Simulation summary

* largely disordered BeTa on amorphous HfSiO4 with 2 O/nm² between them: DFT-r2SCAN (remark: a learned potential made the glass; this method failed its lab check) eWF 3.887 eV
* TiSi(101)/Si(001) contact with P dopant atoms on interfacial Si sites, 1.69×10¹⁴ atoms/cm²: DFT-r2SCAN (remark: an idealized interface; this method failed its lab check) n-type Schottky barrier Φ_Bn 0.41 eV, p-type SBH 0.37 eV
* Sc₅Si₃/4H-SiC(000-1) Schottky contact: DFT-r2SCAN interfacial energy 1.34 J/m2
* ScPd₃/β-Ga₂O₃(100) Schottky contact: r2SCAN with HSE06 band edges (remark: this method failed its lab check) electron barrier height 0.52 eV, hole barrier height 3.67 eV
* P63/mmc Re(0001) on P21/m HfSe3(001): r2SCAN+rVV10 with HSE06 band edges (remark: this method failed a lab check: a barrier's change between two metals on one substrate) electron barrier height 0.01 eV, hole barrier height 0.82 eV
* P21/m PbTi3O7(100) on P21/m Bi2In4S9(001): r2SCAN+rVV10 work of separation 0.89 J/m2, shortest interatomic distance across the interface 2.18 Å, interface dipole (ID) -1.23 eV
* Fm-3m Co2MnSn(110) on F-43m BAs(110): r2SCAN+rVV10 with HSE06 band edges (remark: this method failed a lab check: a barrier's change between two metals on one substrate) electron barrier height 1.26 eV, hole barrier height 0.50 eV
* amorphous Hf0.5Y0.5O1.07N0.46 on 4H-SiC: dielectric-dependent PBE0 (remark: a learned potential made the glass) calculated E_g,ins 4.177 eV
* P-31c Ti₃O(0001) on top of R-3m SnSb₂Te₄(0001): r2SCAN+rVV10 shortest interatomic distance across the interface 2.67 Å, interface dipole (ID) 0.54 eV
* P6₃/mmc Ti₃AlC₂(0001) on top of R-3m Sb₂Te₃(0001): r2SCAN+rVV10 (remark: this method failed a lab check: work of separation) work of separation 2.02 J/m2
* F-43m BN(110) on top of Pnnm In₄Te₃(010): r2SCAN+rVV10 work of separation 0.21 J/m2, shortest interatomic distance across the interface 2.89 Å, interface dipole (ID) 0.11 eV
* Cmcm Al₂TiO₅(010) on top of P3₁21 Te(10-10): r2SCAN+rVV10 work of separation 0.29 J/m2, shortest interatomic distance across the interface 2.94 Å, interface dipole (ID) 0.16 eV
* Pm-3m FeNi3(111) on R-3m B(10-11): r2SCAN+rVV10 (remark: this method failed a lab check: work of separation) work of separation 4.54 J/m2
* P4/nmm LiOH(001) on top of Fd-3m Ge(100): r2SCAN+rVV10 work of separation 0.20 J/m2, shortest interatomic distance across the interface 2.59 Å, interface dipole (ID) -0.61 eV
* Sc₂Pt/AlN(0001) Schottky contact: DFT-r2SCAN interfacial energy 1.50 J/m2
* crystalline Mo3ZrC4 on amorphous HfO2 with 7 O/nm² between them: DFT-r2SCAN (remark: a learned potential made the glass) work function Φ of the detached electrode 5.211 eV